Computed values

| Formula | Space group | Case | Functional | Remark | Result | lab value |
|---|---|---|---|---|---|---|
| NH4AlGeO4 | Pna21 | - | G0W0 with spin-orbit coupling | - | calculated energy gap 7.40 eV | - |
| monoclinic Be₄Ba₃Si₄B₄O₂₁ | Pc, monoclinic | - | DFT (r2SCAN) | - | G 86 GPa; Young's modulus 207 GPa | - |
| orthorhombic Lu₃GeS₂ | Immm, orthorhombic | - | DFT (r2SCAN) | - | density ρ 8.75 g/cm³; signed distance to the hull of all other phases (positive above) -10 meV atom⁻¹; E_coh 5.59 eV per atom; electronic DOS g(E_F) 0.23 per eV per atom | - |
| monoclinic GaHf₂Sb | P2₁, monoclinic | - | r²SCAN+rVV10 | - | V/N 20.5 Å^3/atom | - |
| orthorhombic Ge₄O₇F | Imm2, orthorhombic | - | r²SCAN, for the best-conducting or the mean polarisation | - | photon energy for an interband contribution of 1 to the imaginary permittivity (light polarized along the best-conducting direction or polarization-averaged) 0.72 eV; lowest plasmon energy (best-conducting or mean polarization) 1.81 eV | - |
| monoclinic Sc₂LaBaTlSe₂S₄ | Cc, monoclinic | - | DFT (r2SCAN) | - | V/N 25.7 Å^3/atom | - |
| rhombohedral Al₃MnGd₂ | R3̄m, rhombohedral | - | DFT (r2SCAN) | - | V/N 20.4 Å^3/atom | - |
| hexagonal ThZnN₂ | P6₃/mmc, hexagonal | - | hybrid DFT (HSE06) | - | V/N 18.2 Å^3/atom | - |
| tetragonal Ni₆FeMn | P4/mmm, tetragonal | - | DFT (r2SCAN) | - | net magnetic moment μ 1.35 Bohr magnetons per atom | - |
| orthorhombic Li₂Na₂B₂O₅ | Cmcm, orthorhombic | (110) slab | DFT (r2SCAN) | - | surface energy per unit area 0.59 J/m² | - |
| GaAlSi2As2 | P3m1 | (0001) surface | r²SCAN+rVV10 | may be polar | surface energy per unit area 1.43 J/m² | - |
| hexagonal Mo₃GeB₄ | P6̄m2, hexagonal | - | DFT (r2SCAN) | - | formation energy per atom -0.31 eV per atom | - |
| tetragonal SnMg₂Te₄ | I4̄, tetragonal | - | r²SCAN+rVV10 | - | density ρ 4.64 g/cm³; signed distance to the hull of all other phases (positive above) 53 meV atom⁻¹; E_coh 3.07 eV per atom | - |
| trigonal Se₃S | P3₁21, trigonal | - | HSEsol | - | formation energy per atom 0.03 eV per atom | - |
| monoclinic VAlBa₄O₈ | Pc, monoclinic | - | DFT (r2SCAN) | - | density ρ 5.29 g/cm³; signed distance to the hull of all other phases (positive above) -11 meV atom⁻¹; E_coh 5.91 eV per atom | - |
| trigonal GaSeCl | P3m1, trigonal | - | r²SCAN+rVV10 | - | density ρ 3.96 g/cm³; signed distance to the hull of all other phases (positive above) 8 meV atom⁻¹; E_coh 3.38 eV per atom | GaSeCl (phase not stated): density 3.54 g/cm³ |
| tetragonal scandium monotelluride | P4/nmm, tetragonal | (001) slab | r²SCAN+rVV10 | - | surface energy per unit area 0.30 J/m² | - |
| cubic OsTeSe | P2₁3, cubic | NSP calculation | hybrid DFT (HSE06) | - | calculated smallest valence-to-conduction band separation at the same k-point 0.95 eV; density ρ 11.19 g/cm³ | - |
| hexagonal Nb₂TaNa₃O₆ | P6̄m2, hexagonal | (0001) slab | DFT (r2SCAN) | - | valence band maximum below the vacuum level 2.56 eV | - |
| rhombohedral CsSiCl₃ | R3m, rhombohedral | - | r²SCAN+rVV10 | - | bulk modulus 13 GPa | - |
| hexagonal Ti₂NaCl₉ | P6₃/m, hexagonal | - | r²SCAN+U+rVV10 | - | bulk modulus 17 GPa | - |
| VB2O4 | C2/c | temperature: 300, grain: 20 | Boltzmann equation in the hybrid HSE06 | - | mean relative phonon linewidth at 300 K (BTE, HSE06) 0.46 %; proportion of lattice thermal conductivity due to interband phonon tunnelling at 300 K (Boltzmann transport, HSE06) 0.82 % | - |
| rhombohedral SrZrB₂O₆ | R3̄, rhombohedral | - | HSE06, on the structure from r²SCAN | - | electronic contribution to the relative permittivity at the HSE06 level 3.08 | - |
| orthorhombic Be₄Ge₃O₁₀ | Pmn2₁, orthorhombic | temperature: 300, mass of: Be, mass: 36.0 | Boltzmann equation in r²SCAN, with Be's mass set to 36 | - | wave-like tunneling fraction of the lattice thermal conductivity at 300 K from the Boltzmann transport equation in r2SCAN with the mass of one element altered 5.58 %; relative weight of four-phonon processes in the scattering of heat-conducting phonons at 300 K after changing the mass of one atomic species (r2SCAN Boltzmann transport) 4.9 %; phonon mean free path at 50% cumulative lattice thermal conductivity at 300 K (BTE, r2SCAN, one element's mass changed) 45.8 nm; a-axis lattice thermal conductivity κ_lat at 300 K with mass substitution on one element (r2SCAN, phonon BTE) 25.18 W/m-K; κ_L along b at 300 K (r2SCAN, phonon BTE, modified mass for one element) 9.78 W/m-K; phonon thermal conductivity in the c direction at 300 K from the BTE with r2SCAN force constants and one element assigned a different mass 16.45 W/m-K | - |